First-principles data

| Compound | Symmetry | System | Functional | Remark | Formation energy E_f [eV] |
|---|---|---|---|---|---|
| Rh₃Cu₅ | R3̄m, No. 166 | neutral copper vacancy (V_Cu) (site 1 of 3), 32-atom cell, Cu-rich | r²SCAN+SOC | doubtful: it includes the strain energy of another functional's geometry | 1.69 |